BaCaO2 (space group Pnma), Li on Ca's site by r²SCAN with HSE06 band edges (remark: further charges may be stable) → unpaired electrons (charge 0) 1, unpaired electrons (charge -1) 0.00
FO2Sb (space group Cc, #9), fluorine on the oxygen site, Wyckoff position 4a (0.07, 0.08, 0.75) by r²SCAN with HSE06 band edges (remark: further charges may be stable) → unpaired electrons (charge +1) 0.00, unpaired electrons (charge 0) 1